Computed values

formula, space group, case, theory, remark, work function [eV], expt.
PdLaSb₂, -, "(100) surface slab, about 9 Å thick, with Sn for the outermost Sb", optPBE-vdW, -, 3.80, -
TaHfSe₂Te₂, "Cm, #8", "2D slab, 3 layers", optB86b-vdW, doubtful, 4.61, -
CuPd₂Fe, "P4/mmm, #123", "(110) facet, 7.7 Å film", optPBE-vdW, -, 4.94, -
NpSe₃, "P2₁/m, #11", "2D slab, 2 layers", r²SCAN+D3(BJ), doubtful, 5.32, -
Mg2Zn2Al, -, "(100) film, about 13 Å thick (on the ordered crystal's own axes), with Ca for the outermost Mg", PBEsol, -, 2.86, -
LaIr2Ga2, P4/nmm, "(100) surface, 6.4 Å film", PBEsol, -, 4.06, -
Rh₈ZrSb₂, "Immm, #71", "(001) facet, 12.1 Å film", SG4, -, 4.71, -
tungsten dioxide (WO₂), "Fm3̄m, #225", "(111) facet, 14.1 Å film", HSE12s, -, 3.56, WO2 (P21/c): work function = 4.95 eV
Sc3Zr, P-6m2, "(11-20) surface, 9.8 Å film", HISS, -, 3.26, -
EuCoGe3, I4mm, "(100) surface, 6.4 Å film", HSE06, -, 3.97, -
strontium arsenide (Sr₃As₂), "Immm, #71", "(100) facet, 11.4 Å film", HISS, -, 3.25, -
RuTaGe, "P6̄m2, #187", "(112̄0) facet, 4.3 Å film", r²SCAN+rVV10, -, 4.63, -